Computed values

| formula | symmetry | functional | result |
|---|---|---|---|
| Ca3Re2N6 | I4/mmm | PBEsol | ΔHf -0.77 eV atom⁻¹ |
| PdP4S3 | #217 | r2SCAN+rVV10 | mean atomic volume 31.7 Å³/atom |
| Ta3Bi4Sr8SbO24 | #2 | HSE06 | mean atomic volume 14.7 Å³/atom |
| Ga5Sc3O12 | #7 | r2SCAN | ΔHf -2.73 eV atom⁻¹ |
| CaB2C2 | #140 | r2SCAN | ΔHf -0.43 eV atom⁻¹ |
| Be3Ni4Si | #229 | r2SCAN | crystal density 6.47 g/cm3; energy above the lowest-energy combination of other phases 10 meV per atom; cohesive energy 4.82 eV atom⁻¹; DOS(EF) 0.56 per eV per atom |
| Ni3Ca4C5 | #12 | r2SCAN+rVV10 | ΔHf -0.26 eV atom⁻¹ |
| MgBaGe2 | #62 | PBEsol | lowest plasma frequency ωp along any direction 2.05 eV; highest Drude plasma frequency along any direction 2.69 eV; vF (rms) 4.87 10⁵ m/s; ρ × λ 48.3 10⁻¹⁶ Ω m²; resistivity–mean free path product along the most favorable axis 37.2 10⁻¹⁶ Ω m²; resistivity–mean free path product along the least favorable axis 63.2 10⁻¹⁶ Ω m² |
| ThHg3 | Pm-3m | r2SCAN | total magnetic moment per atom 0.00 μB/atom |
| Nb2Se9 | #2 | r2SCAN+rVV10 | mean atomic volume 26.0 Å³/atom |
| CuBa2LiAs2 | #187 | PBE | mean atomic volume 26.3 Å³/atom |
| BiAl2S4 | P4/nnc | r2SCAN+rVV10 | ΔHf -1.03 eV atom⁻¹ |
| KGeSiH | C2/m | r2SCAN with independent particles and r2SCAN's gap, at long wavelengths | independent-particle birefringence Δn in the long-wavelength limit 0.695; long-wavelength refractive index (IPA) 2.99 |
| PdRuZr2 | #225 | r2SCAN | ΔHf -0.61 eV atom⁻¹ |
| Al3W | #12 | r2SCAN | mean atomic volume 15.0 Å³/atom |
| Pt2SrSi2 | #139 | r2SCAN | total magnetic moment per atom 0.00 μB/atom |